DFT results

| formula | case | functional | remark | result |
|---|---|---|---|---|
| amorphous SiO2 with 4.1 OH per nm² | reaction O-H* + Ru(acac)2(CO)2 → O-Ru(acac)(CO)2* + Hacac (Ru(acac)2(CO)2 = bis(acetylacetonato)dicarbonylruthenium) at a full inhibitor layer of (dimethylamino)trimethylsilane (bound by SiMe3(NMe2) + H* → SiC3H9* + C2H7N; 2.8 per nm²), less one molecule per cell,, 1.45 nm² cell, gas at 10 Pa | transition-state theory on HSE06-D3(BJ)//r²SCAN+rVV10 | not checked against measurements; crowded by its periodic images; from a constrained structure, not a true saddle; one patch of a glass that a learned potential made; the slab has a lower form; the top may be a constrained point on the way into the layer; with estimated vibrations | Arrhenius activation energy of the reaction from the adsorbed state (250 °C) 1.61 eV; log10 of the rate constant of the reaction from the adsorbed state in s⁻¹ (250 °C) -4.4 |
| a-Si<sub>3</sub>N<sub>4</sub> surface bearing 4.3 NH<sub>2</sub> groups and 4.3 NH groups per nm² | reaction [C2H3O2]* + Mo(MeCp)(CO)2(NO) → [C2H3O2]Mo(MeCp)(CO)(NO)* + CO (Mo(MeCp)(CO)2(NO) = dicarbonyl(methylcyclopentadienyl)(nitrosyl)molybdenum) at a full inhibitor layer of acetic acid (bound by AcOH + NH2* → C2H3O2* + NH3; 4.3 per nm²), supercell area 1.16 nm², p<sub>gas</sub> = 10 Pa | transition-state theory on r²SCAN+rVV10 | not checked against measurements; an unconfirmed saddle; its edge-sharing tetrahedra may be unusually reactive; one patch of a glass that a learned potential made; the slab has a lower form; with estimated vibrations | Arrhenius activation energy of the reaction from the adsorbed state (250 °C) 1.96 eV; log10 of the prefactor of the reaction from the adsorbed state in s⁻¹ (250 °C) 12.4; log10 of the rate constant of the reaction from the adsorbed state in s⁻¹ (250 °C) -6.6; log10 of the reverse rate constant in s⁻¹ (250 °C) 7.5; log10 of the reaction probability per collision (250 °C) -17.0 |
| amorphous Al<sub>2</sub>O<sub>3</sub> with 7.2 OH per 100 Å² of surface | reaction [C3H4F3S]* + MoCl5 → Cl* + [C3H4F3S]MoCl4 at a full inhibitor layer of CF3C2H4SH (bound by CF3C2H4SH + OH* → C3H4SF3* + H2O; 2.7 per nm²), less one molecule per cell,, supercell area 1.11 nm², p<sub>gas</sub> = 10 Pa | transition-state theory on rev-vdW-DF2//r²SCAN+rVV10 | not checked against measurements; from a constrained structure, not a true saddle; one patch of a glass that a learned potential made; the products lie above the transition state; the slab has a lower form; with estimated vibrations | Arrhenius activation energy of the reaction from the adsorbed state (400 °C) 0.59 eV; log10 of the rate constant of the reaction from the adsorbed state in s⁻¹ (400 °C) 8.8; log10 of the reaction probability per collision (400 °C) 0.0 |
| amorphous HfO2 with 6.7 OH per nm² | reaction O-H* + Hf(NMe2)4 → O-Hf(NMe2)3* + HNMe2 (Hf(NMe2)4 = tetrakis(dimethylamido)hafnium) at a full inhibitor layer of ethanethiol (bound by EtSH + OH* → C2H5S* + H2O; 3.3 per nm²), 1.19 nm² cell, gas at 10 Pa | transition-state theory on r²SCAN+rVV10 | not checked against measurements; from a constrained structure, not a true saddle; one patch of a glass that a learned potential made; with estimated vibrations | Arrhenius activation energy of the reaction from the adsorbed state (250 °C) 1.01 eV; log10 of the prefactor of the reaction from the adsorbed state in s⁻¹ (250 °C) 15.5; log10 of the rate constant of the reaction from the adsorbed state in s⁻¹ (250 °C) 5.8; log10 of the reverse rate constant in s⁻¹ (250 °C) 5.8; log10 of the reaction probability per collision (250 °C) -12.5 |
| clean (0001) surface of ruthenium | reaction SiMe2(nOct)(NMe2) → C12H28NSi* + H* (by C-H scission; SiMe2(nOct)(NMe2) = (dimethylamino)dimethyl(octyl)silane), supercell area 1.57 nm², p<sub>gas</sub> = 10 Pa | transition-state theory on r²SCAN+rVV10 | this method missed its lab check on sticking probabilities; crowded by its periodic images | Arrhenius activation energy of the reaction from the adsorbed state (250 °C) 0.18 eV; log10 of the prefactor of the reaction from the adsorbed state in s⁻¹ (250 °C) 12.2; log10 of the rate constant of the reaction from the adsorbed state in s⁻¹ (250 °C) 10.4; log10 of the reverse rate constant in s⁻¹ (250 °C) 5.5; log10 of the reaction probability per collision (250 °C) 0.0 |
| clean (110) surface of tungsten | reaction Hf(NMe2)4 → C8H23HfN4* + H* (by C-H scission; Hf(NMe2)4 = tetrakis(dimethylamido)hafnium) at a full inhibitor layer of hexafluoroacetylacetone (enol) (bound by Hhfac → C5HO2F6* + ½ H2; 2.0 per nm²), less one molecule per cell,, supercell area 1.48 nm², p<sub>gas</sub> = 10 Pa | transition-state theory on rev-vdW-DF2//r²SCAN+rVV10 | not checked against measurements; with estimated vibrations | Arrhenius activation energy of the reaction from the adsorbed state (250 °C) 0.54 eV; log10 of the rate constant of the reaction from the adsorbed state in s⁻¹ (250 °C) 7.9; log10 of the reverse rate constant in s⁻¹ (250 °C) -3.2; log10 of the reaction probability per collision (250 °C) -3.7 |
| clean TiN(100) surface | reaction Ru(EtCp)(dmpd) → Ru(EtCp)* + dmpd* (Ru(EtCp)(dmpd) = (2,4-dimethylpentadienyl)(ethylcyclopentadienyl)ruthenium) at a full inhibitor layer of acetylacetone (enol) (bound by Hacac → C5H7O2* + ½ H2; 3.4 per nm²), less one molecule per cell,, supercell area 1.78 nm², p<sub>gas</sub> = 10 Pa | transition-state theory on optB88-vdW//r²SCAN+rVV10 | not checked against measurements; from a constrained structure, not a true saddle; its electronic state is in doubt; with estimated vibrations | Arrhenius activation energy of the reaction from the adsorbed state (250 °C) 5.00 eV; log10 of the rate constant of the reaction from the adsorbed state in s⁻¹ (250 °C) -34.6 |